Calculated properties

At the HSE06-D3(BJ)//r2SCAN+rVV10 with a ωB97M-V cluster correction level, the reaction Ge-O-H* + SiH3(NiPr2) → Ge-O-SiH3* + HNiPr2 (next cycle's ligand exchange; following O-H* + GeCl4 → O-GeCl3* + HCl and then O-GeCl3* + H2O → O-GeCl2(OH)* + HCl and then O-GeCl2(OH)* + H2O → O-GeCl(OH)2* + HCl and then O-GeCl(OH)2* + H2O → O-Ge(OH)3* + HCl; the grafted Ge is bonded to one O of the surface) on low-cristobalite SiO2(101) carrying 4.9 single (Q³) SiOH groups per 100 Å² (1.63 nm² surface cell) (remark: r2SCAN+rVV10 missed its lab check on barriers; a higher saddle may lie on the way; the saddle covers only a later part of the step; the saddle covers only part of the step) shows a transition-state energy relative to the adsorbed products of 0.58 eV.
According to HISS, a Si dangling bond (backed by three Si, a centre of the Pb family) near the interface of Si(001) surface covered with SiO2 (0.9 Å into the Si from interface 1, total charge -1, reaction: Si-H + H in a bond of the channel → bare Si + H2) (remark: one path at one site in one model; the bonds that change differ from those named; the same calculation in HSE06 missed its lab check) has an energy of the transition state relative to the final state of 0.65 eV.
According to HISS, a Ge dangling bond (backed by two Si and one Ge) near the interface of SiO2 on relaxed Si0.25Ge0.75(001) (1.4 Å into the Si0.25Ge0.75 from interface 1, total charge 0, reaction: Ge• + NH3 → Ge-NH2 + H) (remark: one path at one site in one model; the bonds that change differ from those named; the released atom ends up bonded, not free; an end point may not be fully relaxed; the products have a lower arrangement; not checked against measurements) has an energy of the transition state relative to the final state of 1.07 eV.
According to r2SCAN+rVV10, the etch step (*N)3SiF + HF(g) → (*N)2SiF2 + *NH (HF breaking the Si-N back bond, with a neighbouring group of the surface as the proton's relay) on a-Si3N4 surface at coverages of 4.3 nm⁻² for NH2 and 4.3 nm⁻² for NH (Si site with initial bond lengths Si-F 1.61 Å and Si-N 1.74, 1.74, 1.75 Å, breaking the 1.74 Å bond, 1.16 nm² cell) (remark: this method missed its lab check on barriers; a higher saddle may lie on the way; its edge-sharing tetrahedra may be unusually reactive; one patch of a glass that a learned potential made; one site of one small amorphous model; the saddle covers only a later part of the step; the saddle covers only part of the step; the surface is metastable, as it has a lower form) has a backward activation energy Ea,b of 2.26 eV.